First-principles data

* ZnTiSb2O6 (P1): r2SCAN meta-GGA rigidity modulus 28.5 GPa, E-modulus 73.8 GPa, transverse contraction ratio 0.29, ρ 5.54 g/cm³, K 50.6 GPa, universal anisotropy index (5G_V/G_R + K_V/K_R − 6) 3.7
* Sc4P3S (Cmmm): r2SCAN meta-GGA rigidity modulus 74.0 GPa, E-modulus 179 GPa, transverse contraction ratio 0.21, ρ 3.42 g/cm³, K 104 GPa, universal anisotropy index (5G_V/G_R + K_V/K_R − 6) 0.27
* InTa2Se4 (Imm2): r2SCAN+rVV10 rigidity modulus 27.1 GPa, E-modulus 68.7 GPa, transverse contraction ratio 0.27, ρ 7.72 g/cm³, K 45.5 GPa, universal anisotropy index (5G_V/G_R + K_V/K_R − 6) 3.1
* SrBiO2F (P21/m): r2SCAN meta-GGA rigidity modulus 20.6 GPa, E-modulus 53.3 GPa, transverse contraction ratio 0.29, ρ 6.10 g/cm³, K 36.1 GPa, universal anisotropy index (5G_V/G_R + K_V/K_R − 6) 2.0
* CsAgMgTe2 (I-4m2): r2SCAN+rVV10 rigidity modulus 13.5 GPa, E-modulus 34.3 GPa, transverse contraction ratio 0.27, ρ 5.26 g/cm³, K 24.5 GPa, universal anisotropy index (5G_V/G_R + K_V/K_R − 6) 0.32
* LaBiAl2O6 (Imm2): r2SCAN meta-GGA rigidity modulus 110 GPa, E-modulus 271 GPa, transverse contraction ratio 0.23, ρ 7.52 g/cm³, K 165 GPa, universal anisotropy index (5G_V/G_R + K_V/K_R − 6) 0.68
* ordered Hf0.5Ti0.5C (P4/mmm): r2SCAN meta-GGA rigidity modulus 190 GPa, E-modulus 454 GPa, transverse contraction ratio 0.19, ρ 9.11 g/cm³, K 247 GPa, universal anisotropy index (5G_V/G_R + K_V/K_R − 6) 0.01
* ordered La3PTe0.5S1.5 (C2/m): r2SCAN+rVV10 rigidity modulus 43.0 GPa, E-modulus 109 GPa, transverse contraction ratio 0.27, ρ 5.65 g/cm³, K 77.7 GPa, universal anisotropy index (5G_V/G_R + K_V/K_R − 6) 1.6